First-principles data

Calculations on amorphous 58.7In2O3–28.6SiO2–12.7SnO2 (mol%) with r²SCAN+rVV10 (remark: a learned potential made the glass; this method failed its lab check; its conductivities tend to be low) yield a thermal conductivity at 600 K from Allen-Feldman theory of 0.793 W/(m K).
With r²SCAN with HSE06's shift, we obtain for amorphous 37.7Al2O3–19.7Nb2O5–36.1HfO2–6.6Ta2O5 (mol%) (remark: a learned potential made the glass) a calculated optical band gap Eg from the Tauc plot of 4.379 eV and a RI at 633 nm of 1.980.
Calculations on amorphous 88.9HfO2–7.8Sc2O3–3.3Y2O3 (mol%) with r²SCAN+rVV10 (remark: a learned potential made the glass) yield a density of 8.563 g/cm^3, an elastic modulus (E) of 142.389 GPa, a mean cation coordination number of 6.372, an average bond length d_avg of 2.121 angstrom and a per-atom formation energy of -3.749 eV per atom.
With r²SCAN with HSE06's shift, we obtain for amorphous 49.2Al2O3–20.3P2O5–30.5SiO2 (mol%) (remark: a learned potential made the glass) a calculated optical band gap Eg from the Tauc plot of 6.661 eV and a RI at 633 nm of 1.539.
With r²SCAN+rVV10, we obtain for a-Ge29Sb20Se51 (remark: a learned potential made the glass; this method failed its lab check; its conductivities tend to be low) a thermal conductivity at 100 K from Allen-Feldman theory of 0.148 W/(m K), a thermal conductivity at 150 K from Allen-Feldman theory of 0.157 W/(m K), a thermal conductivity at 200 K from Allen-Feldman theory of 0.161 W/(m K), a thermal conductivity at 250 K from Allen-Feldman theory of 0.162 W/(m K), a thermal conductivity at 400 K from Allen-Feldman theory of 0.165 W/(m K) and a thermal conductivity at 500 K from Allen-Feldman theory of 0.165 W/(m K).
With r²SCAN+rVV10, we obtain for a-Si0.73Al0.27O1.333N0.354 (remark: a learned potential made the glass) a density of 2.62 g/cm^3.
Calculations on an amorphous solid of 70.0% TeO2, 30.0% B2O3 by moles with r²SCAN+rVV10 (remark: a learned potential made the glass; this method failed its lab check; its conductivities tend to be low) yield a diffuson thermal conductivity (Allen-Feldman) at 300 K of 0.481 W/(m K) and a thermal diffusivity D at T = 300 K of 0.240 mm²/s.
With r²SCAN+rVV10, we obtain for amorphous Sb9As7Se84 (remark: a learned potential made the glass) an εs of 12.8.
With r²SCAN+rVV10, we obtain for amorphous Zr67Hf25Ta8 oxide (remark: a learned potential made the glass; this method failed its lab check; its conductivities tend to be low) a thermal conductivity at 600 K from Allen-Feldman theory of 1.11 W/(m K).
Calculations on a-Si0.86Ba0.14O0.223N1.091 with r²SCAN with HSE06's shift (remark: a learned potential made the glass) yield a calculated optical band gap Eg from the Tauc plot of 4.490 eV and a RI at 633 nm of 1.934.
With hybrid DFT (HSE06), we obtain for Si substituting for Y (Si(Y)) in a-Y40O60 (average over sites) (remark: this method missed its lab check; a learned potential made the glass) an unrelaxed charge transition level from E_VBM, -1 → 0 in the -1 geometry of 1.68 eV and an Ec − E_vert(-1→0) of 3.55 eV.
With r²SCAN+rVV10, we obtain for amorphous 68.4TiO2–15HfO2–7Nb2O5–9.6SiO2 (mol%) (remark: a learned potential made the glass) an electronic contribution to the dielectric constant of 4.99 and an εs of 24.0.
Calculations on amorphous 34.2Ta2O5–65.8ZrO2 (mol%) with r²SCAN+rVV10 (remark: a learned potential made the glass) yield a density of 6.881 g/cm^3, an elastic modulus (E) of 114.930 GPa, a mean cation coordination number of 6.234, an average bond length d_avg of 2.058 angstrom and a per-atom formation energy of -3.325 eV per atom.
With r²SCAN+rVV10, we obtain for a-Al0.71Hf0.29O1.501N0.096 (remark: a learned potential made the glass) a density of 5.529 g/cm^3, an elastic modulus (E) of 154.530 GPa, a mean cation coordination number of 5.143, an average bond length d_avg of 1.927 angstrom and a per-atom formation energy of -3.238 eV per atom.
Calculations on amorphous 62.7HfO2–12Nb2O5–8.4La2O3–16.9TiO2 (mol%) with r²SCAN+rVV10 (remark: a learned potential made the glass) yield a density of 7.274 g/cm^3, an elastic modulus (E) of 123.616 GPa, a mean cation coordination number of 6.357, an average bond length d_avg of 2.129 angstrom and a per-atom formation energy of -3.507 eV per atom.
Calculations on Cu on Si's site in amorphous La2Si2O7 (mean over sites) with hybrid DFT (HSE06) (remark: this method missed its lab check; a learned potential made the glass) yield an unrelaxed charge transition level from E_VBM, -2 → -3 in the -2 geometry of 5.35 eV, an Ec − E_vert(-2→-3) of 0.49 eV, an unrelaxed charge transition level from E_VBM, -3 → -2 in the -3 geometry of 2.24 eV and an Ec − E_vert(-3→-2) of 3.60 eV.